First-principles data

AuCl2K(100) in C2/m, slab thickness = 8.1 Å by LDA → ionization energy 6.7 eV
CuNbSe2(11-20) in P63mc, slab thickness = 8.8 Å by HSE06 → ionization energy 4.7 eV